DFT results

LiSn2I5 (C2) / optB88-vdW / bulk modulus B0: 13 GPa
Cd3Mg3S4Te2 (P3m1) / GGA-PBEsol / elastic stiffness coefficient c13: 34.44 GPa / elastic stiffness coefficient c33: 83.66 GPa / elastic stiffness coefficient c44: 12.36 GPa / ν (Hill average): 0.360 / polycrystalline longitudinal sound velocity: 4.141 km s⁻¹ / transverse acoustic velocity vT in polycrystalline form: 1.934 km s⁻¹
SeSiTh (I4/mmm) / HSE12s / theoretical E_gap: 0.0 eV
SrPd2P4 (I4/mmm) / r²SCAN (remark: doubtful) / phonon-limited basal-plane resistivity at 300 K: 53.77 micro-ohm cm / phonon-limited resistivity along the c axis at 300 K: 196.8 micro-ohm cm / λ: 0.300 / electron mean free path at 300 K: 13.15 nm
KRhS2 (R-3m) / BLYP / harmonic average of the effective mass of holes over crystal directions: 1.256 m_0
spinel CdIn2O4 (Fd-3m), +2% biaxial strain in the (110) plane, other dimensions held / GGA-PBEsol / minimum optical phonon frequency ω_min at the Γ point (imaginary modes negative): 82.94 1/cm
Mg2Ni2Y (I4/mmm) / PET-OMat-S (machine-learned potential) / heat of formation: -0.2 eV/atom
C2CoLu (Amm2) / HSE12 / average volume per atom: 11 Å³ per atom
TaAu (Pmmn) / LDA / transverse acoustic velocity vT in polycrystalline form: 2.075 km s⁻¹ / Debye temperature ΘD from the average sound velocity: 270.3 K
MoNbSiTi (P4mm), fixed TiNbMoGa cell / MS0 / average DOS within approximately ±0.2 eV of the Fermi level: 0.703 states/eV per atom / mean Fermi speed: 3.293 10⁵ m/s
Be3Hg3S4Se2 (P3m1) / r²SCAN (remark: without LO-TO splitting) / highest Γ-point phonon frequency: 630 1/cm
BaZnGa2Al (I-4m2), -2% uniaxial strain along [001] / HSE (remark: without LO-TO splitting) / highest Γ-point phonon frequency: 254 1/cm
ordered Mg0.25Hg0.5Zn0.25Te (P3m1), fixed CdHg2ZnTe4 cell / PET-OMat-S+D3(BJ) (machine-learned potential) / minimum optical phonon frequency ω_min at the Γ point (imaginary modes negative): 16.68 1/cm
Ag2NbTa2W (Cmmm) / r²SCAN+SOC / average DOS within approximately ±0.2 eV of the Fermi level: 0.588 states/eV per atom
Al2Ga3La (P-3m1) / r²SCAN / density: 5.551 g cm⁻³ / mean distance to the closest neighbouring atom: 2.777 angstrom / a-axis length: 4.543 angstrom / c-axis lattice parameter: 6.728 angstrom / mean bond length between the La site and its 14 nearest neighbours: 3.315 angstrom
AuTaTi (P4/nmm) / SevenNet-0 (machine-learned potential) / elastic stiffness coefficient c44: 33.37 GPa / ν (Hill average): 0.432 / polycrystalline longitudinal sound velocity: 3.711 km s⁻¹ / transverse acoustic velocity vT in polycrystalline form: 1.282 km s⁻¹ / Debye temperature ΘD from the average sound velocity: 166.9 K
Co3NPt (Pm-3m), under biaxial strain of +2% in the (001) plane / GGA-PBEsol (remark: without LO-TO splitting) / highest Γ-point phonon frequency: 645 1/cm
IMgO6Tl (P312) / LDA (remark: doubtful) / average electronic part of the relative permittivity: 5.332 / long-wavelength index of refraction (isotropic average): 2.309
Au2Pt3 (R-3m), +3% [11-20]/[0001] shear strain / r²SCAN (remark: without LO-TO splitting) / highest Γ-point phonon frequency: 167 1/cm
cinnabar-type HgO / HSE06+D3 (remark: doubtful: two programs disagree under rVV10) / theoretical E_gap: 2.7 eV [observed: HgO (Pnma): band gap 2.2 eV]
HgMg5S3Se3 (P3m1) / PET-OMat-S+D3(BJ) (machine-learned potential) (remark: without LO-TO splitting) / highest Γ-point phonon frequency: 384 1/cm
GePbZr4 (Imma) / r²SCAN / average volume per atom: 22 Å³ per atom
Cu4NbRh (F-43m), at 3 GPa / HSE / minimum optical phonon frequency ω_min at the Γ point (imaginary modes negative): 89.48 1/cm
SnPb3SeTe3 (R3m) / r²SCAN / average volume per atom: 33 Å³ per atom